When the lead copper oxide PbCu6O8 (space group Fm-3m) is calculated with r2SCAN+U, the largest atomic moment is 0.62 μB, the magnetisation is 0.00 T and the lead of parallel spins over the best other order is -52 meV per magnetic atom.
When intermetallic Mn2FeGa3 (space group P4/mmm) is calculated with r²SCAN, the largest atomic moment is 3.38 μB, the magnetisation is 0.00 T, the size of the spin polarisation at Fermi level is 0.00 % and the lead of parallel spins over the best other order is -68 meV per magnetic atom.
When Mn3TiN4 (space group Pm-3m) is calculated with r²SCAN (remark: the magnetic order is undecided), the largest atomic moment is 3.36 μB, the magnetisation is 0.55 T and the size of the spin polarisation at Fermi level is 2 %.
When CrV2Te3 (space group P63/mcm) is calculated with r2SCAN+rVV10, the largest atomic moment is 3.70 μB, the magnetisation is 0.34 T, the size of the spin polarisation at Fermi level is 100 % and the lead of parallel spins over the best other order is -85 meV per magnetic atom.
We ran r²SCAN on Cu5Zr12N18 (space group P-62m) (remark: the magnetic order is undecided) and found that its largest atomic moment is 0.12 μB and its magnetisation is 0.02 T.
We ran HSE06 on Mn3Po(SeO3)8 (space group P-1) (remark: the magnetic order is undecided) and found that its largest atomic moment is 2.60 μB, its magnetisation is 0.06 T and its lead of parallel spins over the best other order is 0.0 meV per magnetic atom.
When Li3Ca3Nd3Mg17Zn3 (space group R3m) is calculated with r²SCAN (remark: 4f moments left out; the magnetic order is undecided), the largest atomic moment is 0.06 μB, the magnetisation is 0.01 T, the size of the spin polarisation at Fermi level is 0.00 % and the lead of parallel spins over the best other order is 4 meV per magnetic atom.
When the yttrium iron gallium boride YFe3GaB (space group P6/mmm) is calculated with r²SCAN, the largest atomic moment is 2.35 μB, the magnetisation is 0.00 T, the size of the spin polarisation at Fermi level is 0.00 % and the lead of parallel spins over the best other order is -42 meV per magnetic atom.
We ran r²SCAN on ordered Fe3Ge0.5Si0.5 (space group P-6m2) and found that its largest atomic moment is 2.59 μB, its magnetisation is 1.82 T, its size of the spin polarisation at Fermi level is 22 % and its lead of parallel spins over the best other order is 65 meV per magnetic atom.
When Sr2Mg12Mn4Rh9Pd8 (space group R3m) is calculated with r2SCAN+rVV10, the largest atomic moment is 3.91 μB, the magnetisation is 0.00 T, the size of the spin polarisation at Fermi level is 10 % and the lead of parallel spins over the best other order is -92 meV per magnetic atom.
We ran PBEsol on Mn15Ni47BeB (space group Imm2) and found that its largest atomic moment is 2.98 μB, its magnetisation is 1.13 T, its size of the spin polarisation at Fermi level is 15 % and its lead of parallel spins over the best other order is 31 meV per magnetic atom.
We ran r²SCAN on TiMnCoNiSb2 (space group R3m) (remark: the magnetic order is undecided) and found that its largest atomic moment is 3.92 μB, its magnetisation is 0.46 T, its size of the spin polarisation at Fermi level is 100 % and its lead of parallel spins over the best other order is 2 meV per magnetic atom.
We ran r²SCAN on CaY6TcSi8O28 (space group P1) (remark: the magnetic order is undecided) and found that its largest atomic moment is 1.76 μB, its magnetisation is 0.06 T and its lead of parallel spins over the best other order is 0.0 meV per magnetic atom.
When InV3O8 (space group P1) is calculated with r2SCAN+U, the largest atomic moment is 0.83 μB and the magnetisation is 0.16 T.
When the ruthenium oxide RuO2 (space group P4_2/mnm) is calculated with r²SCAN, the largest atomic moment is 0.76 μB.
We ran r2SCAN+U on Cu(NO3)2 (space group Pmn2_1) and found that its largest atomic moment is 0.70 μB, its magnetisation is 0.00 T and its lead of parallel spins over the best other order is -13 meV per magnetic atom.
We ran r²SCAN on the uranium zirconium carbide U4Zr5C9 (space group P-3m1) and found that its largest atomic moment is 0.89 μB, its magnetisation is 0.00 T, its size of the spin polarisation at Fermi level is 0.00 % and its lead of parallel spins over the best other order is -18 meV per magnetic atom.
When the chromium manganese silicide CrMnSi2 (space group P2_1) is calculated with BEEF-vdW, the largest atomic moment is 1.42 μB, the magnetisation is 0.57 T, the size of the spin polarisation at Fermi level is 11 % and the lead of parallel spins over the best other order is 13 meV per magnetic atom.
When the rubidium ruthenium fluoride RbRuF4 (space group Amm2) is calculated with r²SCAN (remark: the magnetic order is undecided), the largest atomic moment is 0.63 μB, the magnetisation is 0.04 T and the lead of parallel spins over the best other order is -7 meV per magnetic atom.
We ran r2SCAN+U on Al4V2O9 (space group P-3c1) and found that its largest atomic moment is 1.53 μB, its magnetisation is 0.00 T and its lead of parallel spins over the best other order is -2 meV per magnetic atom.
When Ba2FeCu3As4 (space group P42/mcm) is calculated with r²SCAN, the largest atomic moment is 3.00 μB, the magnetisation is 0.19 T, the size of the spin polarisation at Fermi level is 47 % and the lead of parallel spins over the best other order is 31 meV per magnetic atom.
When CsSrMnCrN4 (space group Pbcm) is calculated with r²SCAN (remark: the magnetic order is undecided), the largest atomic moment is 1.03 μB, the magnetisation is 0.03 T and the size of the spin polarisation at Fermi level is 48 %.
When Mg10VO12 (space group C2) is calculated with r2SCAN+U (remark: the magnetic order is undecided), the largest atomic moment is 0.81 μB, the magnetisation is 0.05 T and the lead of parallel spins over the best other order is 0.0 meV per magnetic atom.
When intermetallic DyCoSn (space group Pnma) is calculated with r²SCAN (remark: 4f moments left out), the largest atomic moment is 1.62 μB, the magnetisation is 0.00 T, the size of the spin polarisation at Fermi level is 0.00 % and the lead of parallel spins over the best other order is -60 meV per magnetic atom.
We ran r²SCAN on Eu4MgC3P2 (space group C2) (remark: the magnetic order is undecided) and found that its largest atomic moment is 6.72 μB, its magnetisation is 1.60 T, its size of the spin polarisation at Fermi level is 100 % and its lead of parallel spins over the best other order is 2 meV per magnetic atom.
When Fe2Pt6Be (space group Fm-3m) is calculated with r²SCAN, the largest atomic moment is 3.68 μB, the magnetisation is 0.00 T, the size of the spin polarisation at Fermi level is 0.00 % and the lead of parallel spins over the best other order is -95 meV per magnetic atom.
When intermetallic Mg2Ni3Pt (space group P6_3/mmc) is calculated with r²SCAN (remark: the magnetic order is undecided), the largest atomic moment is 0.46 μB, the magnetisation is 0.00 T, the size of the spin polarisation at Fermi level is 0.00 % and the lead of parallel spins over the best other order is -4 meV per magnetic atom.
We ran r²SCAN on the gadolinium silver gallium oxide Gd8AgGa7O24 (space group P2_1/c) (remark: the magnetic order is undecided) and found that its largest atomic moment is 6.86 μB.
We ran r²SCAN on Ag12Cu4TeBr15 (space group I-43m) and found that its largest atomic moment is 0.14 μB, its magnetisation is 0.01 T, its size of the spin polarisation at Fermi level is 84 % and its lead of parallel spins over the best other order is 6 meV per magnetic atom.
We ran r²SCAN on LuMn2SiN (space group Cmcm) and found that its largest atomic moment is 2.50 μB, its magnetisation is 0.00 T, its size of the spin polarisation at Fermi level is 0.00 % and its lead of parallel spins over the best other order is -142 meV per magnetic atom.
We ran r²SCAN on the magnesium palladium oxide MgPd6O8 (space group Fm-3m) (remark: the magnetic order is undecided) and found that its largest atomic moment is 0.13 μB, its magnetisation is 0.07 T, its size of the spin polarisation at Fermi level is 54 % and its lead of parallel spins over the best other order is 2 meV per magnetic atom.
When La2FeIr2 (space group C2/c) is calculated with r²SCAN, the largest atomic moment is 3.08 μB, the magnetisation is 0.00 T, the size of the spin polarisation at Fermi level is 0.00 % and the lead of parallel spins over the best other order is -23.2 meV per magnetic atom.